non-crystalline SiO2 with 4.1 surface OH groups per square nanometer, reaction O-H* + Hf(NMe2)4 → O-Hf(NMe2)3* + HNMe2 (Hf(NMe2)4 = tetrakis(dimethylamido)hafnium) at a full inhibitor layer of tris(dimethylamino)(methyl)silane (bound by SiMe(NMe2)3 + H* → SiC5H15N2* + C2H7N; 1.4 per nm²), less one molecule per cell,, 1.45 nm² cell, gas at 10 Pa
functional: transition-state theory on ωB97M-V//r²SCAN+rVV10
remark: not checked against measurements; an upper limit; one patch of a glass that a learned potential made; other bonds change too; the slab has a lower form; with estimated vibrations
Ea,des of the gaseous product at 250 °C (Arrhenius): 0.79 eV
decadic logarithm of the rate constant for release of the gaseous product from the surface in s⁻¹ at 250 °C: 9.2

a-Si3N4 with 4.3 NH2/nm² and 4.3 NH/nm², reaction N-H* + Hf(OtBu)4 → N-Hf(OtBu)3* + tBuOH (Hf(OtBu)4 = tetrakis(tert-butoxo)hafnium), 2.33 nm² cell, gas at 10 Pa
functional: transition-state theory on ωB97M-V//r²SCAN+rVV10
remark: not checked against measurements; its edge-sharing tetrahedra may be unusually reactive; one patch of a glass that a learned potential made; the slab has a lower form
Ea,des of the gaseous product at 250 °C (Arrhenius): 0.68 eV
decadic logarithm of the rate constant for release of the gaseous product from the surface in s⁻¹ at 250 °C: 11.9